According to LAK, the (11-20) face of MgCdTe2 (R3m, No. 160) (9.3 Å film) has an electron affinity (EA) of 3.42 eV.

At the PBEsol level, the (110) face of B1 YN (6.9 Å film) shows an electron affinity (EA) of 1.91 eV.

According to r2SCAN, a nanosheet of CrSBr has an electron affinity (EA) of 5.30 eV.

At the r2SCAN level, a nanosheet of Sc2Sb2Se2STe3 (remark: doubtful) shows an electron affinity (EA) of 4.61 eV.

According to PBE, the (11-20) surface of MgGeN2 (R-3m) (8.9 Å film) has an electron affinity (EA) of 3.73 eV.

At the LDA level, the (10-10) face of 4H-SiC (5.4 Å film, hydrogen-capped) shows an electron affinity (EA) of 2.14 eV.

At the PBEsol level, the (010) face of SnGeSeTe (R3m, No. 160) (4.2 Å film) shows an electron affinity (EA) of 3.93 eV.

According to r2SCAN, the (0001) surface of Y2O3 (R-3c) (5.1 Å film) has an electron affinity (EA) of 0.88 eV. In the lab, Y2O3 (Ia-3) shows an electron affinity of 1.84 eV.

According to rSCAN, a sheet of BeCl2 (P-3m1) (1 layer) has an electron affinity (EA) of 1.56 eV.

At the r2SCAN level, the (11-20) surface of AlBAsSb (R3m) (3.9 Å film) shows an electron affinity (EA) of 4.02 eV.

At the HSE06@PBE level, the (010) face of Y2HfSiO7 (Cm, No. 8) (13.8 Å film) shows an electron affinity (EA) of 1.39 eV.

According to revPBE+D3(BJ), a sheet of Al2BN3 has an electron affinity (EA) of 1.94 eV.